Computed values

Within HSE06 + spin-orbit coupling, conduction electrons in Cs1 F5 Pd1 Rb2 (space group P4/mbm) (remark: The electrons are so heavy that they may hop rather than move in bands, which the calculation assumes) is found to have a (PF/τ)_max (300 K) of 2.4 ×10¹⁰ W/(m K² s), a (PF/τ)_max (600 K) of 1.3 ×10¹⁰ W/(m K² s) and a (PF/τ)_max (900 K) of 0.89 ×10¹⁰ W/(m K² s).

Conduction electrons in Ca6 O8 Ti1 (space group Fm-3m) was studied in r2SCAN + spin-orbit coupling, where its (PF/τ)_max (300 K) equals 14 ×10¹⁰ W/(m K² s), its (PF/τ)_max (600 K) equals 26 ×10¹⁰ W/(m K² s) and its (PF/τ)_max (900 K) equals 26 ×10¹⁰ W/(m K² s).

Within HSE06 + spin-orbit coupling, conduction electrons in Al2 S1 Si1 (space group I-42d) is found to have a peak τ-scaled power factor σS²/τ at room temperature under the constraint abs(S) ≥ 100 μV K⁻¹ of 4.8 ×10¹⁰ W/(m K² s) and a peak τ-scaled power factor σS²/τ at 600 K under the constraint abs(S) ≥ 100 μV K⁻¹ of 18 ×10¹⁰ W/(m K² s).

P-type conduction in Se2 Sr1 Te1 (space group Pm) was studied in r2SCAN + spin-orbit coupling (remark: The undoped crystal's own electrons and holes change the coefficient by 10 μV/K or more up to 10¹⁸ per cm³ at 600 K and up to 10¹⁹ at 900 K, and the second set's often at heavier doping and lower temperature too. Those values, of which some even have their sign reversed, hang on the gap, and on giving electrons and holes the same relaxation time. r2SCAN usually makes a gap too narrow. HSE06 gives these bands a gap of 0.78 eV), where its (PF/τ)_max (300 K) equals 5.4 ×10¹⁰ W/(m K² s), its (PF/τ)_max (600 K) equals 16 ×10¹⁰ W/(m K² s) and its (PF/τ)_max (900 K) equals 23 ×10¹⁰ W/(m K² s).

Holes in Ag3NbSe2S2 (space group Cmm2) was studied in HSE06 + spin-orbit coupling, where its peak τ-scaled power factor σS²/τ at room temperature under the constraint abs(S) ≥ 100 μV K⁻¹ equals 13 ×10¹⁰ W/(m K² s).

P-type conduction in Ba1 Ca2 O5 Pd1 (space group Immm) was studied in r2SCAN + spin-orbit coupling (remark: The undoped crystal's own electrons and holes change the coefficient by 10 μV/K or more up to 10²⁰ per cm³ at 300 K, up to 10²¹ at 600 K and up to 10²¹ at 900 K, and the second set's often at heavier doping and lower temperature too. Those values, of which some even have their sign reversed, hang on the overlap, and on giving electrons and holes the same relaxation time. r2SCAN can close a real gap. HSE06 gives these bands a gap of 1.29 eV), where its (PF/τ)_max (300 K) equals 6.6 ×10¹⁰ W/(m K² s) and its (PF/τ)_max (600 K) equals 7.1 ×10¹⁰ W/(m K² s).

Within HSE06 + spin-orbit coupling, electrons in Ga3AsTeSe2 (space group Cm) is found to have a peak τ-scaled power factor σS²/τ at room temperature under the constraint abs(S) ≥ 100 μV K⁻¹ of 1.5 ×10¹⁰ W/(m K² s), a peak τ-scaled power factor σS²/τ at 600 K under the constraint abs(S) ≥ 100 μV K⁻¹ of 4.5 ×10¹⁰ W/(m K² s) and a peak τ-scaled power factor σS²/τ at 900 K under the constraint abs(S) ≥ 100 μV K⁻¹ of 17 ×10¹⁰ W/(m K² s).

Within HSE06 + spin-orbit coupling, electrons in rhombohedral AgBiSe2 (space group R-3m) is found to have a (PF/τ)_max (300 K) of 4.9 ×10¹⁰ W/(m K² s), a (PF/τ)_max (600 K) of 17 ×10¹⁰ W/(m K² s) and a (PF/τ)_max (900 K) of 40 ×10¹⁰ W/(m K² s).

Conduction electrons in Ag1 Cu2 S4 Sb1 (space group I-42m) was studied in r2SCAN + spin-orbit coupling (remark: The undoped crystal's own electrons and holes change the coefficient by 10 μV/K or more up to 10¹⁸ per cm³ at 300 K, up to 10¹⁹ at 600 K and up to 10²⁰ at 900 K, and the second set's often at heavier doping and lower temperature too. Those values hang on the gap, and on giving electrons and holes the same relaxation time. r2SCAN usually makes a gap too narrow. HSE06 gives these bands a gap of 0.72 eV), where its (PF/τ)_max (300 K) equals 4.6 ×10¹⁰ W/(m K² s), its (PF/τ)_max (600 K) equals 14 ×10¹⁰ W/(m K² s) and its (PF/τ)_max (900 K) equals 22 ×10¹⁰ W/(m K² s).

P-type conduction in Hf2 O5 Se2 Y2 (space group I4/mmm) was studied in r2SCAN + spin-orbit coupling, where its peak τ-scaled power factor σS²/τ at 900 K under the constraint abs(S) ≥ 100 μV K⁻¹ equals 12 ×10¹⁰ W/(m K² s).

Within r2SCAN + spin-orbit coupling, electrons in ZnBeS2 (space group I-42d) is found to have a peak τ-scaled power factor σS²/τ at room temperature under the constraint abs(S) ≥ 100 μV K⁻¹ of 2.9 ×10¹⁰ W/(m K² s) and a peak τ-scaled power factor σS²/τ at 600 K under the constraint abs(S) ≥ 100 μV K⁻¹ of 22 ×10¹⁰ W/(m K² s).

Within HSE06 + spin-orbit coupling, conduction electrons in Ca6 S1 Se5 (space group C2/m) is found to have a (PF/τ)_max (300 K) of 10 ×10¹⁰ W/(m K² s), a (PF/τ)_max (600 K) of 29 ×10¹⁰ W/(m K² s) and a (PF/τ)_max (900 K) of 50 ×10¹⁰ W/(m K² s).